Q: What does SevenNet-l3i5 (machine-learned potential) give for tetragonal MgMo2Pt3 in P4/mmm, #123?
A: The elastic stiffness coefficient c44 is 85.20 GPa, the Voigt-Reuss-Hill Poisson ratio ν_VRH is 0.346, the vL (polycrystal) is 4.511 km s⁻¹, the shear sound speed (polycrystalline) is 2.190 km s⁻¹ and the θD^el is 291.5 K.

Q: What does PET-OMat-S (machine-learned potential) give for monoclinic Sr4CdHgAs4 in Cm, #8 (biaxially strained by -1% in the (001) plane) (remark: without LO-TO splitting)?
A: The highest Γ-point phonon frequency is 173 cm⁻¹.

Task: estimate the DFT-r2SCAN result for Ca2NiPtGa in Cm.
Answer: average volume per atom 20.1 A^3/atom

Task: estimate the SOGGA result for In3AlAsSb3 in Pm.
Answer: θD^el 215.1 K